Relaxed structures from a DFT study of an N vacancy near the interface of Si3N4 on the polar faces of Al0.25Ga0.75N

They can include metastable forms and reference structures, such as a clean host or a free molecule. Learned potentials proposed many of the starting structures, and made any amorphous part.

A periodic cell (Al20Ga55H21N145Si50, net moment 1 μB), relaxed in HSE06:
291
Lattice="11.4786 0 0 -0.4415 11.4701 0 -0.3003 -0.2072 23.7841" pbc="T T T"
H 7.245 10.339 0.021
N 10.199 1.197 0.464
N 0.039 6.628 0.534
N 9.176 4.406 0.676
N 6.986 1.984 0.797
N 3.829 2.714 0.834
N 0.749 3.519 0.834
N 6.085 5.026 0.759
N 2.119 8.904 0.847
N 10.558 9.682 0.826
N 4.307 11.079 0.777
N 8.3 7.374 0.915
N 5.238 8.045 0.913
N 1.634 0.418 0.956
N 3.096 5.81 0.953
N 7.461 10.425 1.003
Ga 8.738 2.499 1.241
Ga 10.134 7.859 1.333
Al 9.243 10.971 1.312
Ga 6.535 0.284 1.435
Ga 3.358 0.895 1.442
Al 0.4 1.678 1.358
Ga 5.684 3.195 1.403
Ga 10.952 4.871 1.395
Ga 7.83 5.574 1.438
Ga 1.786 7.055 1.377
Al 0.832 10.193 1.425
Ga 2.576 4.1 1.457
Al 4.758 6.272 1.453
Ga 6.981 8.635 1.543
Ga 3.896 9.332 1.5
N 8.78 2.53 3.249
N 9.214 10.948 3.229
N 0.348 1.769 3.271
N 10.955 4.859 3.305
N 10.091 7.85 3.291
N 0.85 10.087 3.331
N 6.516 0.22 3.376
N 3.485 0.968 3.385
N 5.652 3.335 3.359
N 2.567 4.069 3.403
N 7.815 5.558 3.362
N 4.815 6.341 3.374
N 1.725 7.124 3.37
N 6.936 8.624 3.449
N 3.888 9.334 3.422
Ga 1.676 0.46 3.917
Ga 10.084 1.256 3.933
Ga 6.988 2.028 3.935
Al 3.031 5.843 3.928
Ga 10.533 9.659 3.927
Ga 3.893 2.771 3.993
Ga 0.794 3.537 3.964
Ga 9.193 4.301 3.952
Al 6.077 5.07 3.979
Ga -0.042 6.621 3.993
Ga 8.318 7.353 3.978
Al 5.204 8.091 4.019
Al 2.128 8.866 4
Ga 7.439 10.446 3.971
Ga 4.334 11.156 4.039
N 1.679 0.486 5.887
N 10.075 1.252 5.88
N 6.971 1.98 5.907
N 3.88 2.776 5.933
N 0.761 3.575 5.915
N 9.237 4.324 5.902
N 6.09 5.065 5.865
N 2.984 5.867 5.854
N -0.045 6.583 5.94
N 8.315 7.379 5.912
N 5.175 8.149 5.898
N 2.149 8.873 5.898
N 10.513 9.67 5.874
N 7.399 10.473 5.919
N 4.354 11.149 5.985
Al 6.529 0.234 6.539
Ga 0.362 1.769 6.537
Ga 8.745 2.523 6.515
Ga 5.652 3.283 6.541
Ga 2.555 4.079 6.531
Al 10.968 4.831 6.527
Ga 7.856 5.58 6.504
Ga 4.756 6.343 6.531
Al 1.706 7.119 6.501
Ga 10.093 7.891 6.531
Ga 6.957 8.663 6.513
Al 3.878 9.387 6.53
Ga 0.811 10.167 6.537
Ga 9.188 10.942 6.528
Ga 3.443 0.987 6.56
N 6.511 0.245 8.446
N 10.975 4.833 8.424
N 7.804 5.58 8.439
N 1.707 7.133 8.393
N 3.899 9.361 8.42
N 3.414 1.031 8.518
N 0.385 1.75 8.494
N 8.736 2.536 8.457
N 5.613 3.314 8.501
N 2.596 4.047 8.494
N 4.804 6.346 8.492
N 10.077 7.929 8.468
N 6.92 8.649 8.456
N 0.811 10.225 8.5
N 9.175 10.952 8.467
Ga 9.184 4.345 9.032
Ga -0.055 6.645 9.046
Ga 8.289 7.384 9.029
Al 1.686 0.505 9.105
Ga 10.068 1.26 9.101
Ga 6.963 2.029 9.091
Al 3.878 2.789 9.11
Ga 0.823 3.555 9.127
Al 6.085 5.065 9.066
Ga 2.998 5.859 9.121
Al 5.194 8.124 9.054
Ga 2.127 8.906 9.117
Ga 7.406 10.433 9.087
Ga 4.287 11.154 9.089
Ga 10.51 9.724 9.155
N 8.313 7.401 10.941
N 5.175 8.123 10.939
N 1.646 0.55 10.987
N 10.054 1.324 11.033
N 3.885 2.798 11.014
N 9.188 4.354 10.955
N 6.107 5.028 10.962
N -0.029 6.7 10.978
N 7.395 10.438 11.043
N 4.251 11.071 11.044
N 7.023 2.011 11.081
N 0.805 3.555 11.124
N 2.934 5.908 11.076
N 2.122 8.898 11.083
N 10.46 9.786 11.134
Ga 10.961 4.918 11.534
Ga 6.458 0.205 11.552
Al 0.33 1.764 11.613
Al 8.792 2.609 11.564
Ga 5.649 3.258 11.629
Ga 7.845 5.639 11.602
Ga 4.763 6.314 11.596
Ga 10.068 7.949 11.606
Ga 6.953 8.623 11.573
Ga 3.414 0.99 11.683
Al 1.652 7.179 11.726
Al 3.869 9.269 11.697
Ga 2.591 4.106 11.789
Ga 0.803 10.245 11.751
Ga 9.09 11.067 11.812
H 0.273 1.552 13.196
H 3.551 1.05 13.265
N 9.003 2.961 13.36
N 6.046 0.041 13.481
N 10.835 5.243 13.48
N 8.105 5.768 13.518
N 5.06 6.117 13.478
N 9.96 7.861 13.512
N 6.947 8.307 13.466
N 1.347 7.367 13.606
N 3.972 8.677 13.562
H 4.873 10.803 13.559
N 8.97 0.032 13.68
N 2.972 4.309 13.671
N 5.6 3.147 13.776
H 6.575 3.426 13.942
H 0.032 4.586 13.887
Si 9.19 4.565 13.945
Si 8.361 7.421 14.01
Si 5.402 7.695 14.042
Si -0.233 6.905 14.139
Si 4.574 4.689 14.229
H 0.506 2.638 14.251
Si 8.938 1.644 14.442
Si 2.495 8.361 14.468
Si 7.052 11.181 14.488
Si 5.696 1.438 14.577
H 10.075 10.162 14.903
N 0.617 3.324 15.01
Si 1.189 10.34 15.048
N 7.345 1.385 15.116
Si 2.215 3.893 15.13
N 1.669 0.603 15.303
N 10.869 10.47 15.457
N 9.254 4.249 15.601
N 10.204 1.736 15.662
N 3.406 2.715 15.698
N 8.476 7.86 15.723
N 4.731 0.479 15.8
N 5.704 7.658 15.759
N 6.625 10.186 15.79
N -0.388 6.782 15.886
Si 0.033 0.724 16.002
Si 10.668 3.373 16.006
N 4.699 4.839 15.964
Si 3.081 1.145 16.131
N 2.862 7.926 16.141
H 9.121 5.022 16.237
N 1.953 5.228 16.265
Si 7.044 8.586 16.29
Si 9.801 7.549 16.763
Si 4.445 7.898 16.817
N 1.37 9.989 16.846
Si 5.315 10.85 16.796
Si 4.542 3.349 16.853
H 6.47 2.106 16.978
Si 0.496 5.723 17.007
Si 3.446 5.408 17.073
Si -0.26 10.128 17.187
N 4.29 9.561 17.409
N 11.088 4.172 17.451
Si 2.576 9.1 17.529
N 5.707 2.376 17.6
N -0.133 0.261 17.748
H 6.826 6.022 17.702
N 2.571 1.357 17.752
N 10.312 8.89 17.782
N 6.864 0.123 18.047
N 9.413 6.397 17.954
N 4.126 6.664 18.011
N 7.09 8.761 18.011
N 3.495 3.999 18.062
H 2.089 0.587 18.187
H 8.777 2.106 18.449
N 0.621 6.72 18.452
Si 7.94 5.96 18.661
Si 7.383 10.353 18.738
Si 2.688 2.715 18.786
N 9.68 2.178 18.909
Si 10.079 3.865 18.884
Si 5.904 1.27 19.026
Si 10.397 0.66 19.207
N 8.37 4.397 19.209
Si 10.585 6.485 19.236
N 2.159 8.796 19.243
N 9.005 10.659 19.326
Si 10.118 9.275 19.485
Si 6.52 8.113 19.58
Si 4.304 6.251 19.715
N 4.994 -0.095 19.82
N 1.334 3.009 19.831
Si 1.619 7.227 19.814
N 3.86 2.254 19.937
N 10.948 4.942 19.924
N 5.446 4.876 20.049
N 2.582 5.83 20.15
N 7.513 6.842 20.103
N 6.417 2.455 20.248
N 9.911 7.755 20.169
N 4.922 7.911 20.159
N 6.666 9.741 20.179
Si 7.121 4.026 20.308
N 2.155 0.297 20.354
N -0.009 9.878 20.413
Si 1.741 10.037 20.445
Si 1.142 4.632 20.475
Si 4.91 3.336 20.618
Si 3.787 0.708 20.656
Si 4.802 9.72 20.673
Si 1.141 1.58 20.901
H -0.368 10.703 20.91
N 11.001 0.926 20.957
Si 8.706 7.354 21.322
N 0.703 7.34 21.41
H 0.154 8.196 21.35
N 3.156 9.879 21.544
Si 7.281 10.075 21.778
N 8.39 0.258 22.008
N 7.352 4.307 22.042
N 0.777 4.809 22.184
N 9.554 6.008 22.208
N 8.219 8.724 22.176
H 7.583 0.812 22.312
N 4.075 0.934 22.331
N 4.501 3.627 22.263
N 5.55 10.143 22.267
Si 9.821 1.24 22.36
N 1.667 2.275 22.395
N 10.111 3.017 22.373
H 5.465 6.125 22.383
Si -0.162 6.219 22.503
Si 8.962 4.389 22.691
Si 5.76 4.737 22.789
Si 4.066 10.825 22.817
Si 3.42 2.4 22.901
Si 0.368 3.331 22.896
H 1.89 8.687 23.612
H 10.211 9.455 23.588
H 7.947 7.335 23.691
H 4.964 7.889 23.678

A periodic cell (Al20Ga55H21N145Si50, charge -1), relaxed in HSE06:
291
Lattice="11.4786 0 0 -0.4415 11.4701 0 -0.3003 -0.2072 23.7841" pbc="T T T"
H 7.234 10.349 0.02
N 10.201 1.194 0.465
N 0.041 6.624 0.539
N 9.18 4.406 0.67
N 6.989 1.985 0.805
N 3.832 2.716 0.831
N 0.751 3.515 0.835
N 6.087 5.027 0.751
N 2.12 8.905 0.849
N 10.56 9.681 0.827
N 4.315 11.079 0.779
N 8.301 7.375 0.911
N 5.239 8.045 0.912
N 1.636 0.418 0.966
N 3.096 5.811 0.958
N 7.463 10.427 1.001
Ga 8.746 2.497 1.231
Ga 10.136 7.858 1.331
Al 9.244 10.973 1.309
Ga 6.537 0.285 1.438
Ga 3.364 0.896 1.437
Al 0.399 1.677 1.358
Ga 5.686 3.199 1.398
Ga 10.953 4.87 1.392
Ga 7.833 5.574 1.43
Al 4.76 6.271 1.45
Ga 1.785 7.055 1.377
Al 0.833 10.193 1.427
Ga 2.576 4.098 1.454
Ga 6.983 8.636 1.54
Ga 3.897 9.335 1.499
N 8.779 2.535 3.247
N 9.211 10.951 3.228
N 0.345 1.773 3.272
N 10.953 4.863 3.305
N 10.088 7.854 3.291
N 0.847 10.089 3.333
N 6.514 0.224 3.38
N 3.484 0.973 3.385
N 5.649 3.341 3.357
N 2.564 4.073 3.402
N 7.812 5.562 3.358
N 4.813 6.345 3.373
N 1.722 7.128 3.371
N 6.933 8.628 3.448
N 3.885 9.337 3.423
Ga 1.674 0.464 3.916
Ga 10.08 1.26 3.933
Ga 6.986 2.034 3.933
Al 3.028 5.848 3.929
Ga 10.529 9.662 3.929
Ga 3.89 2.775 3.993
Ga 0.791 3.541 3.965
Ga 9.19 4.305 3.951
Al 6.075 5.075 3.979
Ga -0.045 6.626 3.996
Ga 8.315 7.357 3.978
Al 5.201 8.095 4.021
Al 2.126 8.87 4.003
Ga 7.437 10.449 3.972
Ga 4.331 11.159 4.041
N 1.672 0.493 5.886
N 10.067 1.259 5.88
N 6.963 1.987 5.905
N 3.873 2.784 5.933
N 0.755 3.585 5.916
N 9.231 4.333 5.901
N 6.083 5.074 5.865
N 2.977 5.877 5.857
N -0.05 6.593 5.943
N 8.309 7.387 5.913
N 5.167 8.156 5.9
N 2.143 8.881 5.899
N 10.506 9.677 5.875
N 7.392 10.479 5.92
N 4.346 11.155 5.987
Al 6.521 0.241 6.541
Ga 0.355 1.776 6.538
Ga 8.738 2.531 6.516
Ga 5.646 3.291 6.545
Ga 2.548 4.088 6.536
Al 10.962 4.841 6.531
Ga 7.849 5.588 6.509
Ga 4.749 6.352 6.539
Al 1.7 7.13 6.513
Ga 10.086 7.901 6.541
Ga 6.948 8.669 6.52
Al 3.868 9.394 6.54
Ga 0.804 10.174 6.543
Ga 9.181 10.948 6.534
Ga 3.435 0.994 6.564
N 6.501 0.254 8.444
N 10.965 4.849 8.424
N 7.793 5.591 8.442
N 1.698 7.154 8.404
N 3.883 9.37 8.428
N 3.402 1.042 8.518
N 0.372 1.764 8.49
N 8.723 2.548 8.455
N 5.603 3.325 8.502
N 2.587 4.061 8.497
N 4.793 6.357 8.498
N 10.066 7.943 8.475
N 6.907 8.658 8.461
N 0.798 10.237 8.499
N 9.164 10.96 8.471
Ga 9.175 4.357 9.037
Ga 8.279 7.395 9.04
Al 1.671 0.513 9.112
Ga 10.055 1.271 9.101
Ga 6.951 2.036 9.096
Al 3.867 2.799 9.114
Ga 0.812 3.568 9.129
Al 6.073 5.075 9.077
Ga 2.983 5.875 9.137
Ga -0.063 6.661 9.06
Al 5.179 8.135 9.068
Ga 7.393 10.442 9.095
Ga 4.276 11.163 9.096
Ga 2.108 8.929 9.158
Ga 10.504 9.74 9.178
N 8.3 7.412 10.949
N 1.622 0.567 10.979
N 10.035 1.338 11.028
N 3.872 2.808 11.014
N 9.178 4.367 10.956
N 6.094 5.036 10.97
N -0.036 6.719 10.988
N 5.156 8.134 10.952
N 7.374 10.445 11.045
N 4.237 11.084 11.044
N 7.009 2.017 11.079
N 0.793 3.573 11.118
N 2.916 5.927 11.09
N 2.092 8.942 11.116
N 10.447 9.806 11.145
Ga 10.951 4.936 11.542
Ga 6.441 0.213 11.568
Al 0.314 1.782 11.6
Al 8.775 2.621 11.566
Ga 5.635 3.261 11.643
Ga 7.833 5.648 11.614
Ga 4.747 6.324 11.613
Ga 10.059 7.968 11.619
Ga 6.936 8.632 11.589
Ga 3.389 0.998 11.671
Al 3.848 9.282 11.725
Ga 2.578 4.118 11.796
Al 1.641 7.218 11.761
Ga 9.071 11.078 11.816
Ga 0.758 10.306 11.871
H 0.244 1.573 13.178
H 3.497 1.012 13.255
N 8.966 2.974 13.359
N 6.021 0.034 13.491
N 10.83 5.25 13.481
N 8.096 5.772 13.527
N 5.042 6.122 13.49
N 9.95 7.863 13.52
N 6.932 8.305 13.476
N 1.336 7.42 13.631
N 3.958 8.709 13.589
H 4.858 10.783 13.572
N 8.935 0.049 13.664
N 2.976 4.286 13.671
N 5.591 3.135 13.765
H 6.569 3.396 13.936
H 0.025 4.589 13.893
Si 9.184 4.571 13.953
Si 8.352 7.425 14.019
Si -0.228 6.915 14.146
Si 5.373 7.708 14.055
H 0.506 2.632 14.248
Si 4.573 4.678 14.227
Si 8.91 1.651 14.437
Si 1.025 10.488 14.374
Si 2.441 8.502 14.532
Si 7.035 11.179 14.494
Si 5.659 1.419 14.604
N 0.615 3.332 14.994
H 10.099 9.953 15.05
N 7.319 1.381 15.125
Si 2.227 3.851 15.132
N 1.617 0.582 15.214
N -0.531 10.392 15.398
N 10.197 1.726 15.62
N 9.263 4.244 15.607
N 3.393 2.629 15.685
N 8.484 7.858 15.73
N 4.716 0.429 15.822
N 5.688 7.648 15.769
N 6.633 10.173 15.793
Si -0.003 0.659 15.95
N -0.377 6.766 15.885
Si 10.676 3.353 15.998
N 4.695 4.776 15.959
Si 3.014 1.037 16.134
H 9.153 5.022 16.241
N 2.826 8.021 16.19
N 1.976 5.214 16.255
Si 7.043 8.57 16.296
Si 4.513 3.277 16.841
Si 9.835 7.568 16.76
Si 4.422 7.896 16.827
Si 5.326 10.824 16.813
H 6.467 2.078 16.976
Si 0.519 5.713 17.002
Si 3.465 5.368 17.073
Si -0.056 10.137 17.171
N 1.557 10.291 17.231
N -0.378 4.158 17.445
N 4.374 9.524 17.489
N 5.704 2.341 17.601
Si 2.631 9.169 17.615
N -0.195 0.249 17.668
N 2.514 1.373 17.742
H 6.848 6.022 17.699
N 10.434 8.901 17.734
N 9.436 6.41 17.949
N 4.133 6.633 18.001
N 7.131 8.74 18.015
N 6.895 0.107 18.053
N 3.497 3.967 18.056
H 2.14 0.547 18.19
H 8.787 2.102 18.439
N 0.656 6.691 18.462
Si 7.967 5.961 18.652
Si 7.412 10.332 18.736
Si 2.671 2.7 18.784
N 9.685 2.167 18.907
Si 10.095 3.852 18.877
Si 5.93 1.247 19.022
Si 10.41 0.639 19.147
N 8.383 4.391 19.197
Si 10.611 6.477 19.228
N 2.248 8.726 19.324
N 9.033 10.632 19.311
Si 10.174 9.268 19.428
Si 6.54 8.098 19.576
Si 4.315 6.236 19.707
N 5.012 -0.1 19.83
N 1.325 2.993 19.84
Si 1.653 7.193 19.835
N 3.845 2.249 19.945
N 10.955 4.932 19.926
N 5.459 4.863 20.042
N 7.538 6.83 20.102
N 9.936 7.759 20.146
N 6.424 2.447 20.24
N 2.602 5.788 20.169
N 4.949 7.886 20.166
N 6.683 9.726 20.179
Si 7.127 4.021 20.292
N 2.174 0.279 20.375
N 0.023 9.862 20.394
Si 1.768 10.013 20.436
Si 1.149 4.614 20.478
Si 4.914 3.324 20.605
Si 3.8 0.702 20.661
Si 4.819 9.705 20.675
N 11.009 0.91 20.945
Si 1.148 1.558 20.901
H -0.345 10.685 20.886
Si 8.734 7.357 21.305
H 0.176 8.182 21.345
N 0.714 7.32 21.422
N 3.184 9.874 21.56
Si 7.302 10.061 21.773
N 8.404 0.248 22
N 7.36 4.3 22.032
N 0.781 4.797 22.19
N 9.566 6.005 22.204
N 8.242 8.714 22.18
H 7.594 0.802 22.293
N 4.098 0.933 22.337
Si 9.836 1.23 22.332
N 4.511 3.621 22.256
N 5.575 10.135 22.273
N 1.673 2.262 22.399
N 10.117 3.008 22.371
H 5.468 6.122 22.377
Si -0.155 6.209 22.502
Si 8.969 4.386 22.679
Si 5.768 4.733 22.774
Si 4.088 10.822 22.814
Si 3.428 2.396 22.894
Si 0.374 3.318 22.894
H 1.891 8.689 23.613
H 10.21 9.453 23.589
H 7.953 7.344 23.686
H 4.966 7.893 23.677
